First-principles data

r2SCAN+rVV10 predicts that R-stacked bilayer MoSe2 sliding from the AbA BcB to the AbA CaC configuration (compressive normal stress of 2 GPa across the layers, letters run bottom to top, capital letters denote anions) (remark: this method missed its lab check) has a width of a shear domain wall (Frenkel-Kontorova model) of 3.02 nm.

optB86b-vdW predicts that an antiparallel ZrSe2 bilayer undergoing an interlayer translation from the AbC AcB to the AbC BaC registry (compressive normal stress of 1 GPa across the layers, letters run bottom to top, capital letters denote anions) (remark: the same calculation in r2SCAN+rVV10 missed its lab check; sensitive to the choice of valence shells) has a width of a shear domain wall (Frenkel-Kontorova model) of 3.61 nm.

optB86b-vdW gives a bilayer of α-In2Se3 (fourfold side up) on α-In2Se3 (fourfold side down) sliding from AbBcA BaCcB to AbBcA CbAaC stacking (at +2% biaxial strain, sites lettered from the bottom, anions in capitals) (remark: the same calculation in r2SCAN+rVV10 missed its lab check; sensitive to the choice of valence shells) a width of a shear domain wall (Frenkel-Kontorova model) of 2.93 nm.

rev-vdW-DF2 predicts that a sliding vdW homobilayer of InSe (0° twist, initial stacking AbbA BccB, final stacking AbbA CaaC) (compressive normal stress of 0.5 GPa across the layers, letters run bottom to top, capital letters denote anions) (remark: the same calculation in r2SCAN+rVV10 missed its lab check; sensitive to the choice of valence shells) has a width of a shear domain wall (Frenkel-Kontorova model) of 2.96 nm.

DFT (LDA) gives an antiparallel SnSe2 bilayer undergoing an interlayer translation from the AbC AcB to the AbC BaC registry (with +4% biaxial strain applied, stacking notation starts at the bottom, capitals mark anions) (remark: the same calculation in r2SCAN+rVV10 missed its lab check) a width of a shear domain wall (Frenkel-Kontorova model) of 2.09 nm.

r2SCAN+rVV10 predicts that a parallel-aligned BN homobilayer undergoing in-plane interlayer translation from Ab Bc to Ab Ca registry (with -2% biaxial strain applied, stacking notation starts at the bottom, capitals mark anions) (remark: this method missed its lab check) has a width of a shear domain wall (Frenkel-Kontorova model) of 7.03 nm.

optB86b-vdW gives a parallel bilayer of WS2 sliding from AbA BcB to AbA CaC stacking (at +4% biaxial strain, sites lettered from the bottom, anions in capitals) (remark: the same calculation in r2SCAN+rVV10 missed its lab check; sensitive to the choice of valence shells) a width of a shear domain wall (Frenkel-Kontorova model) of 3.72 nm.

DFT (LDA) gives a two-layer H-MoTe2 slab in parallel orientation shearing from AbA-BcB to AbA-CaC stacking order (compressive normal stress of 2 GPa across the layers, letters run bottom to top, capital letters denote anions) (remark: the same calculation in r2SCAN+rVV10 missed its lab check) a width of a shear domain wall (Frenkel-Kontorova model) of 2.26 nm.

r2SCAN+rVV10 gives an antiparallel SnS2 bilayer undergoing an interlayer translation from the AbC AcB to the AbC BaC registry (with +4% biaxial strain applied, stacking notation starts at the bottom, capitals mark anions) (remark: this method missed its lab check) a width of a shear domain wall (Frenkel-Kontorova model) of 3.12 nm.

r2SCAN+rVV10 gives an antiparallel HfSe2 bilayer undergoing an interlayer translation from the AbC AcB to the AbC BaC registry (compressive normal stress of 1 GPa across the layers, letters run bottom to top, capital letters denote anions) (remark: this method missed its lab check) a width of a shear domain wall (Frenkel-Kontorova model) of 3.86 nm.